Computed values

crystal	symmetry	case	functional	n at 265 nm (for ħω < direct E$_{g}$)	birefringence at 265 nm (if below the direct band gap)
wolframite-type ScTaO4	P2/c	gap: HSE06, wavelength: 265, thickness: 500	r2SCAN with independent particles and HSE06's gap, at 265 nm	2.38	0.135